CH2C(C)OH(ads) → CHC(C)OH(ads) + H(ads) on the Ir(100) surface by rev-vdW-DF2 (remark: this method missed its lab check) -> intrinsic activation energy of the surface step, from the adsorbed reactant 0.52 eV
H transfer from adsorbed SiHBr2 to the Mo/Si-terminated tetragonal MoSi2(110) surface to give SiBr2* and H* by optB88-vdW//rev-vdW-DF2 (remark: the same calculation in rev-vdW-DF2 missed its lab check) -> intrinsic activation energy of the surface step, from the adsorbed reactant 0.75 eV
reaction Ru(cymene)(chd)* → Ru(chd)* + cymene* on Ru(10-15) precovered with 5.9 CO per nm², 1.69 nm² cell, chd: 1,3-cyclohexadiene, cymene: p-cymene by optB88-vdW//rev-vdW-DF2 (remark: the same calculation in rev-vdW-DF2 missed its lab check on clean surfaces' barriers; an adsorbate's ring lies on the surface, and has nearly left its metal; the barrier may be too high, as the path starts above the reactants' lowest state; only an estimate, as no saddle converged) -> intrinsic activation energy of the surface step, from the adsorbed reactant 1.51 eV
the reaction Al(CH3)2Cl* → Al(CH3)Cl* + CH3* on Al/Sc-terminated Al3Sc(111) precovered with 2.5 (MeCp) per nm², 2.03 nm² cell by r²SCAN+rVV10//rev-vdW-DF2 (remark: the same calculation in rev-vdW-DF2 missed its lab check on clean surfaces' barriers; the surface itself rearranges; the layer rearranges into a higher form than its reference, and a lower one may exist; may include a further rebuilding of the surface) -> intrinsic activation energy of the surface step, from the adsorbed reactant 0.60 eV
reaction cod* → cyclo[CH2CH2CHCHCH2CHCHCH]* + H* on Al/Cu-terminated θ-CuAl2(101), cod: 1,5-cyclooctadiene by rev-vdW-DF2 (remark: this method missed its lab check) -> intrinsic activation energy of the surface step, from the adsorbed reactant 0.87 eV, saddle-point energy with respect to the gaseous reactant 0.20 eV
CH3CH2CH2* dissociation to CH3CH2CH* + H* on the Ti5Si3(0001) surface exposing both Si and Ti by r²SCAN+rVV10//rev-vdW-DF2 (remark: the same calculation in rev-vdW-DF2 missed its lab check; run without spin, with rev-vdW-DF2's change with spin added; the program warned about an electronic state; the barrier may be too low, as DFT didn't follow the whole path) -> intrinsic activation energy of the surface step, from the adsorbed reactant 1.06 eV
reaction AlH3(N(CH3)3)* → AlH2(N(CH3)3)* + H* on Al-terminated RuAl(100) precovered with 2.5 Me-amd per nm², 1.61 nm² cell, Me-amd: N,N'-dimethylacetamidinate by optB88-vdW//rev-vdW-DF2 (remark: the same calculation in rev-vdW-DF2 missed its lab check on clean surfaces' barriers) -> intrinsic activation energy of the surface step, from the adsorbed reactant 0.80 eV
the reaction CH3OH* → CH3* + OH* on Mo(110) precovered with 2.3 (EtCp) per nm², 1.75 nm² cell by optB88-vdW//rev-vdW-DF2 (remark: the same calculation in rev-vdW-DF2 missed its lab check on clean surfaces' barriers) -> intrinsic activation energy of the surface step, from the adsorbed reactant 1.03 eV, reverse activation barrier from the separately adsorbed products 2.85 eV, saddle-point energy with respect to the gaseous reactant 0.47 eV
the reaction SiH2N(C(CH3)(NCH3))(CH3)* → Me-amd* + SiH2* on Ni/Si-terminated NiSi(010) (axes b < a < c), Me-amd: N,N'-dimethylacetamidinate by optB88-vdW//rev-vdW-DF2 (remark: the same calculation in rev-vdW-DF2 missed its lab check) -> intrinsic activation energy of the surface step, from the adsorbed reactant 0.47 eV
the reaction CoCl2* → CoCl* + Cl* on Si-terminated CoSi2(111) precovered with 6.3 I per nm², 1.12 nm² cell by optB88-vdW//rev-vdW-DF2 (remark: the same calculation in rev-vdW-DF2 missed its lab check on clean surfaces' barriers; the layer rearranges into a lower form than its reference; the layer has a lower arrangement that the search missed; the saddle has no imaginary mode on a rigid slab; counts from the reactant's rearranged layer; the top may be too high, as its layer is in a higher form than the reactant's) -> intrinsic activation energy of the surface step, from the adsorbed reactant 0.99 eV
reaction Cu(acac)2* → Cu(CH3C(O)CHC(CH2)O)(acac)* + H* on Al/Cu-terminated η2-CuAl(001) (axes b < c < a), acac: acetylacetonate by rev-vdW-DF2 (remark: this method missed its lab check; it probably has a faster way to split) -> intrinsic activation energy of the surface step, from the adsorbed reactant 0.70 eV, saddle-point energy with respect to the gaseous reactant -3.70 eV
the reaction Rh(EtCp)(cod)* → Rh(cyclo[C(CHCH3)CHCHCHCH])(cod)* + H* on Rh(111) precovered with 7.6 O per nm², 1.57 nm² cell, cod: 1,5-cyclooctadiene by r²SCAN+rVV10//rev-vdW-DF2 (remark: the same calculation in rev-vdW-DF2 missed its lab check on clean surfaces' barriers; includes a transfer of charge that depends on the cell, and is probably overstated; the layer has a lower arrangement that the search missed; the layer rearranges into a higher form than its reference, and a lower one may exist; the search may have missed a lower arrangement of the layer; the slab's lower magnetic state isn't used) -> intrinsic activation energy of the surface step, from the adsorbed reactant 0.41 eV
reaction TaCp2* → Ta(Cp)* + (Cp)* on N-terminated ε-TaN(10-11) by RPBE//rev-vdW-DF2 (remark: only an estimate, as no saddle converged) -> intrinsic activation energy of the surface step, from the adsorbed reactant 1.12 eV
bond scission of adsorbed CH3NCH that gives CH3N* and CH* on the Al-terminated (100) surface of NiAl by r²SCAN+rVV10//rev-vdW-DF2 (remark: the same calculation in rev-vdW-DF2 missed its lab check) -> intrinsic activation energy of the surface step, from the adsorbed reactant 1.28 eV
the reaction SiH(CH3)2* → SiHCH3* + CH3* on Pt(111) by RPBE//rev-vdW-DF2 (remark: an earlier saddle may be higher; a reactant or product has no intact minimum; further bonds break past the saddle) -> intrinsic activation energy of the surface step, from the adsorbed reactant 0.28 eV
elementary step HCHO* → HCO* + H* on the Si-terminated (210) surface of HfSi (cell with b < c < a) by rev-vdW-DF2 (remark: this method missed its lab check) -> intrinsic activation energy of the surface step, from the adsorbed reactant 0.77 eV, saddle-point energy with respect to the gaseous reactant -1.14 eV
reaction TaI5* → TaI4* + I* on Al-terminated Al3Ta(110) precovered with 5.0 C2H5 per nm², in-plane cell area 1.4 nm² by rev-vdW-DF2 (remark: this method missed its lab check on clean surfaces' barriers; the layer rearranges into a higher form than its reference, and a lower one may exist) -> intrinsic activation energy of the surface step, from the adsorbed reactant 0.38 eV
reaction AlH3* → AlH2* + H* on Al-terminated D023-ZrAl3(110) by optB88-vdW//rev-vdW-DF2 (remark: the same calculation in rev-vdW-DF2 missed its lab check) -> intrinsic activation energy of the surface step, from the adsorbed reactant 0.37 eV, saddle-point energy with respect to the gaseous reactant -1.74 eV
reaction Al(EtCp)Cl2* → Al(EtCp)Cl* + Cl* on Al/Ir-terminated IrAl(110) by rev-vdW-DF2 (remark: this method missed its lab check; an adsorbate's ring lies on the surface, and has nearly left its metal) -> intrinsic activation energy of the surface step, from the adsorbed reactant 0.43 eV
reaction Hf(CH3O)(MeCp)2(CH3)* → Hf(CH3O)(MeCp)(CH3)* + (MeCp)* on Hf/N-terminated HfN(100) by optB88-vdW//rev-vdW-DF2 (remark: the same calculation in rev-vdW-DF2 missed its lab check; only an estimate, as no saddle converged) -> intrinsic activation energy of the surface step, from the adsorbed reactant 0.30 eV, saddle-point energy with respect to the gaseous reactant -2.22 eV
the reaction SiH2I2* → SiH2I* + I* on Co/Si-terminated CoSi(100) precovered with 13.7 Si per nm², 1.17 nm² cell by r²SCAN+rVV10//rev-vdW-DF2 (remark: the same calculation in rev-vdW-DF2 missed its lab check on clean surfaces' barriers; the slab's lower magnetic state isn't used) -> intrinsic activation energy of the surface step, from the adsorbed reactant 0.35 eV, reverse activation barrier from the separately adsorbed products 1.59 eV, saddle-point energy with respect to the gaseous reactant -0.26 eV
the reaction cyclo[CH(SiCl3)CHCHCHCH]* → cyclo[CH(SiCl2)CHCHCHCH]* + Cl* on Si/Ti-terminated C54-TiSi2(131) (axes a < b < c) by r²SCAN+rVV10//rev-vdW-DF2 (remark: the same calculation in rev-vdW-DF2 missed its lab check) -> intrinsic activation energy of the surface step, from the adsorbed reactant 0.50 eV, saddle-point energy with respect to the gaseous reactant -1.41 eV
reaction NiCp2* → Ni(Cp)* + (Cp)* on Al-terminated Ni2Al3(10-11) by r²SCAN+rVV10//rev-vdW-DF2 (remark: the same calculation in rev-vdW-DF2 missed its lab check; may include the slab's own magnetism; DFT didn't follow the whole path; the saddle is mainly another motion than the bond's breaking) -> intrinsic activation energy of the surface step, from the adsorbed reactant 1.00 eV, saddle-point energy with respect to the gaseous reactant -0.60 eV